Computed values

With LAK on r2SCAN geometries, we obtain for a Ga atom (bonded to 5 O; to 4 O without the defect; 3.79 Å from the defect) at an O vacancy (charge 0; the missing O was bonded to 1 Ga and 3 Zn; nearest metals Zn at 1.6 Å, Ga at 1.6 Å, Zn at 2.4 Å, Zn at 2.4 Å and Ga at 3.2 Å) in amorphous Ga-Zn oxide (Ga:Zn = 1:5) (remark: such values missed their lab check; a learned potential made the glass) a quadrupole coupling C_Q of ⁷¹Ga of 8.0 MHz.

With r2SCAN, we obtain for a Ga atom (bonded to 5 O; 3.31 Å from the defect) at interstitial H (charge -1; as H on metal; nearest metals Ga at 1.7 Å, In at 2.2 Å, In at 2.8 Å, Ga at 2.9 Å and Ga at 3.1 Å) in amorphous In-Ga-O with In:Ga = 2:1 (remark: such values missed their lab check; a learned potential made the glass; the structure isn't a minimum in HSE06; usually not the lowest form at this charge) a quadrupole coupling C_Q of ⁷¹Ga of -15.3 MHz and a field-gradient asymmetry η of 0.36.

Calculations on a Ga atom (bonded to 4 O; 3.00 Å from the defect) at an O vacancy (charge 0; the missing O was bonded to 3 Ga; nearest metals Ga at 1.2 Å, Ga at 1.7 Å, Ga at 3.0 Å, Zn at 3.1 Å and Ga at 3.5 Å) in amorphous phase of In-Ga-Zn-O with 1:4:1 cation stoichiometry with LAK on r2SCAN geometries (remark: such values missed their lab check; a learned potential made the glass) yield a quadrupole coupling C_Q of ⁷¹Ga of -19.2 MHz.

Calculations on a Ga atom (with a share of the trapped electrons; neighbours O at 1.91, 1.95 and 2.01 Å; nearest metal Ga at 2.45 Å; 1.63 Å from the defect) at an O vacancy with one H 2.5 Å away (charge -1; as H on metal; the missing O was bonded to 3 Ga; the metals nearest to the vacant site are Ga at 1.1 Å, Ga at 1.6 Å, Ga at 2.5 Å, Ga at 3.1 Å and Ga at 3.4 Å) in am-Ga$_2$O$_3$ with LAK on r2SCAN geometries (remark: such values missed their lab check; a learned potential made the glass; metals trap two of the electrons) yield a quadrupole coupling C_Q of ⁷¹Ga of -28.2 MHz and a field-gradient asymmetry η of 0.42.